First-principles data

At the r2SCAN+U level, BiCu3Ni4O12 (space group Im-3) shows a bismuth electric field gradient (V_zz) of 0.00 ×10²¹ V/m², a copper electric field gradient (V_zz) of -12.6 ×10²¹ V/m², an electric field gradient asymmetry η at the copper nucleus of 0.18, a magnitude of C_Q(Cu) of 67.0 MHz, a maximum copper nuclear quadrupole resonance (NQR) frequency of 33.7 MHz and a nickel electric field gradient (V_zz) of -1.38 ×10²¹ V/m².
At the r2SCAN level, CuSb2 (copper antimonide) (space group #58) shows a copper electric field gradient (V_zz) of 0.76 ×10²¹ V/m², an electric field gradient asymmetry η at the copper nucleus of 0.26, a magnitude of C_Q(Cu) of 4.03 MHz, a maximum copper nuclear quadrupole resonance (NQR) frequency of 2.04 MHz, an antimony electric field gradient (V_zz) of 7.39 ×10²¹ V/m² and an electric field gradient asymmetry η at the antimony nucleus of 0.59.
According to r2SCAN, Ca4MgB3N6 (space group Im-3m) has a calcium electric field gradient (V_zz) of -3.11 ×10²¹ V/m², an electric field gradient asymmetry η at the calcium nucleus of 0.00, a magnitude of C_Q(Ca) of 3.07 MHz, a maximum calcium nuclear quadrupole resonance (NQR) frequency of 0.657 MHz, a magnesium electric field gradient (V_zz) of 0.00 ×10²¹ V/m² and a boron electric field gradient (V_zz) of -3.45 ×10²¹ V/m².
According to r2SCAN, Rh2As (space group Pnma) has an arsenic electric field gradient (V_zz) of -5.24 ×10²¹ V/m², an electric field gradient asymmetry η at the arsenic nucleus of 0.18, a magnitude of C_Q(As) of 39.4 MHz and a maximum arsenic nuclear quadrupole resonance (NQR) frequency of 19.8 MHz.
At the r2SCAN level, Sc5Ga2Sb (scandium gallium antimonide) (space group #140) shows a gallium electric field gradient (V_zz) of 4.91 ×10²¹ V/m², an electric field gradient asymmetry η at the gallium nucleus of 0.69, a magnitude of C_Q(Ga) of 20.3 MHz, a maximum gallium nuclear quadrupole resonance (NQR) frequency of 10.9 MHz, an antimony electric field gradient (V_zz) of 2.62 ×10²¹ V/m² and an electric field gradient asymmetry η at the antimony nucleus of 0.00.
According to r2SCAN, La2Au12Si7 (lanthanum gold silicide) (space group #147) has a lanthanum electric field gradient (V_zz) of -2.41 ×10²¹ V/m², an electric field gradient asymmetry η at the lanthanum nucleus of 0.00, a magnitude of C_Q(La) of 12.0 MHz and a maximum lanthanum nuclear quadrupole resonance (NQR) frequency of 2.57 MHz.
At the r2SCAN+rVV10 level, K2H2Po (space group #15) shows a potassium electric field gradient (V_zz) of 0.32 ×10²¹ V/m², an electric field gradient asymmetry η at the potassium nucleus of 0.10, a magnitude of C_Q(K) of 0.462 MHz, a maximum potassium nuclear quadrupole resonance (NQR) frequency of 0.231 MHz, a hydrogen electric field gradient (V_zz) of 3.07 ×10²¹ V/m² and an electric field gradient asymmetry η at the hydrogen nucleus of 0.00.
According to r2SCAN+rVV10, KSbBr6 (space group #84) has a potassium electric field gradient (V_zz) of 0.141 ×10²¹ V/m², an electric field gradient asymmetry η at the potassium nucleus of 0.00, a magnitude of C_Q(K) of 0.205 MHz, a maximum potassium nuclear quadrupole resonance (NQR) frequency of 0.103 MHz, an antimony electric field gradient (V_zz) of 2.44 ×10²¹ V/m² and an electric field gradient asymmetry η at the antimony nucleus of 0.06.